DFT results

Crystal, Case, Functional, Remark, Result
amorphous SiO2 with 4.1 OH per nm², "C atom (in C8H11O2Si; bonded to H and 2 C; one of 5 alike) of the adsorbed product of the step O-H* + SiPh(OMe)3 → O-SiPh(OMe)2* + MeOH, coverage 0.69 per nm²", HSE06 ΔSCF on r2SCAN+rVV10 geometries, "not checked against measurements; one small patch, and a learned potential made the glass; the surface is metastable, as it has a lower form; the product may have lower forms", "core-level C 1s binding-energy shift (relative to C bonded to H and 2 C in gaseous SiPh(OMe)3, 1.39 and 1.40 Å from its heavy neighbours) -0.28 eV"
"Mo(110)-(2×1)-O (θ = 1/2, 3-fold hollow sites)", "C atom (bonded to H and 2 C; C-C 1.39 to 1.46 Å) of intact adsorbed MgCp2, surface concentration Γ = 0.89 nm⁻²", RPBE ΔSCF on r2SCAN+rVV10 geometries, "not checked against measurements; partly dissociated, with a bond stretched by over 18%", "core-level C 1s binding-energy shift (relative to C bonded to H, 2 C and Mg in gaseous MgCp2, after adding the adsorbate-free surface's work function) -1.07 eV"
pristine (0001) facet of α-phase Al2O3, "C atom (bonded to 3 F and C; one of 2 alike) of intact adsorbed hexafluoroacetylacetone (enol), surface concentration Γ = 0.73 nm⁻²", HSE06 ΔSCF on r2SCAN+rVV10 geometries, "not checked against measurements; at best metastable, as a reacted form is lower; a bond of the surface opens; less sure, as electrons probably drifted into a level that the hole pulls down", "shift in C 1s binding energy from that of C bonded to 3 F and C in hexafluoroacetylacetone vapor (1.32, 1.34, 1.35 and 1.54 Å from its non-hydrogen neighbors) -0.74 eV"
4H-CSi, "Si-on-C antisite neighboring a C-site vacancy, 4H polytype, charge 0, on the C site with 4 Si at 1.89 Å and the C site with 4 Si at 1.88 to 1.90 Å, atom: C with 4 Si at 1.90 to 1.97 Å, 2.9 Å from the defect", PBEsol ΔSCF on r2SCAN geometries, such values missed their lab check, carbon 1s core-electron binding energy minus its value at the same site in the defect-free lattice 0.26 eV; C 1s XPS chemical shift vs. the mean of all carbon sites in the defect-free crystal 0.29 eV
Si-I, "substitutional C atom neighboring a H interstitial defect, charge -1, atom: C with 1 H at 1.14 Å and 3 Si at 1.95 to 1.96 Å, part of the defect", PBEsol ΔSCF on r2SCAN geometries, such values missed their lab check; one k-point can split like atoms by about 0.3 eV, C 1s core-level binding energy shift relative to substitutional C on the Si site in charge state 0 -1.02 eV
bare RuAl(110), "C atom (bonded to H, N and C, and to Al and Ru of the surface) of intact adsorbed pyridine, coverage 1.00 per nm²", r2SCAN ΔSCF on r2SCAN+rVV10 geometries, not checked against measurements, "core-level C 1s binding-energy shift (relative to C bonded to H, N and C in gaseous pyridine, after adding the adsorbate-free surface's work function) -1.61 eV; initial-state part of the C 1s shift (relative to C bonded to H, N and C in gaseous pyridine, after adding the adsorbate-free surface's work function) 1.85 eV; final-state (screening) part of the C 1s shift (relative to C bonded to H, N and C in gaseous pyridine, after adding the adsorbate-free surface's work function) -3.46 eV"
bare β-Si3N4(0001), "C atom (in C2H3O; bonded to 3 H and C) of reacted acetic acid (split into C2H3O (on N and Si) and OH (on Si)), coverage 0.67 per nm²", r2SCAN ΔSCF on r2SCAN+rVV10 geometries, "not checked against measurements; the surface is metastable, as it has a lower form; other products may be lower", C 1s BE shift (reference: C attached to C and 3 H in AcOH vapor) -0.34 eV; initial-state C 1s binding energy shift with respect to C bound to 3 H and another C in gaseous AcOH 1.04 eV; C 1s final-state shift vs. C with 3 H and one C as nearest neighbors in AcOH vapor -1.38 eV
bare Rh(111), "C atom (bonded to O and Co, and to 3 Rh of the surface; one of 2 alike) of intact adsorbed dicobalt hexacarbonyl tert-butylacetylene, coverage 1.01 per nm²", r2SCAN ΔSCF on r2SCAN+rVV10 geometries, "not checked against measurements; at best metastable, as a reacted form is lower", "core-level C 1s binding-energy shift (relative to C bonded to O and Co in gaseous CCTBA, after adding the adsorbate-free surface's work function) -2.63 eV; initial-state part of the C 1s shift (relative to C bonded to O and Co in gaseous CCTBA, after adding the adsorbate-free surface's work function) 0.46 eV; final-state (screening) part of the C 1s shift (relative to C bonded to O and Co in gaseous CCTBA, after adding the adsorbate-free surface's work function) -3.09 eV"
Ru(0001) surface with a 1/4 ML p(2×2) oxygen adlayer in hcp hollow sites, "C atom (in C10H9Ru; bonded to H, 2 C and Ru; one of 8 alike) of the adsorbed product of the step RuCp2 → C10H9Ru* + H* (RuCp2 dissociates at a C-H bond of a ring), surface concentration Γ = 0.99 nm⁻²", PBEsol ΔSCF on r2SCAN+rVV10 geometries, "not checked against measurements; the product may have lower forms; the hole is probably overscreened in this small cell; a charge-transfer final state, so the main line may lie higher", "E_B(C 1s) + Φ(adsorbate-free surface) − E_B(C 1s, C bonded to H, 2 C and Ru in RuCp2 gas) -0.09 eV"
bare W(110), "C atom (in C4H10Ga; bonded to 3 H and C; C-C 1.52 Å) of reacted GaEt3 (split into C4H10Ga (on W) and C2H5 (on W)), coverage 0.88 per nm²", r2SCAN ΔSCF on r2SCAN+rVV10 geometries, not checked against measurements; other products may be lower, "C 1s core-level shift vs. C bonded to 3 H and C in gaseous TEGa (adsorbate-free surface work function added) -0.77 eV; initial-state part of the C 1s shift (relative to C bonded to 3 H and C in gaseous GaEt3, after adding the adsorbate-free surface's work function) 1.35 eV; final-state (screening) part of the C 1s shift (relative to C bonded to 3 H and C in gaseous GaEt3, after adding the adsorbate-free surface's work function) -2.12 eV"
OH-terminated m-ZrO2(-111) (4.5 bridging OH nm⁻²), "C atom (in C6H18N3Zr; bonded to 3 H and N; one of 6 alike) of the adsorbed product of the step O-H* + Zr(NMe2)4 → O-Zr(NMe2)3* + HNMe2, surface concentration Γ = 0.75 nm⁻²", PBEsol ΔSCF on r2SCAN+rVV10 geometries, not checked against measurements; the product may have lower forms, change in C 1s binding energy from that of C bonded to 3 H and N in tetrakis(dimethylamino)zirconium vapour -0.91 eV
clean CoSi2(111) with the surface stacking sequence Si/Co/Si, "C atom (bonded to 2 H and 2 C) of intact adsorbed EtCOOH, surface concentration Γ = 0.91 nm⁻²", RPBE ΔSCF on r2SCAN+rVV10 geometries, "not checked against measurements; at best metastable, as a reacted form is lower; the hole is probably overscreened in this small cell; a charge-transfer final state, so the main line may lie higher", "core-level C 1s binding-energy shift (relative to C bonded to 2 H and 2 C in gaseous EtCOOH, after adding the adsorbate-free surface's work function) -0.18 eV"
adsorbate-free Ir(111), "C atom (in C2H5; bonded to 3 H and C; one of 2 alike) of the adsorbed product of the step ZnEt* → Zn* + Et* (earlier: ZnEt2 dissociates at its bond to Et), surface concentration Γ = 0.98 nm⁻²", PBEsol ΔSCF on r2SCAN+rVV10 geometries, not checked against measurements; the product may have lower forms, "ΔBE (C 1s, adsorbate-free surface WF added) vs. C bonded to 3 H and C in DEZn gas -1.13 eV"
am-HfO2 with a surface OH concentration of 6.7 per nm², "C atom (bonded to 3 H and C; one of 2 alike) of intact adsorbed acetone, surface concentration Γ = 0.84 nm⁻²", PBEsol ΔSCF on r2SCAN+rVV10 geometries, "not checked against measurements; one small patch, and a learned potential made the glass; a bond of the surface opens", core-level C 1s binding-energy shift (relative to C bonded to 3 H and C in gaseous acetone) -1.93 eV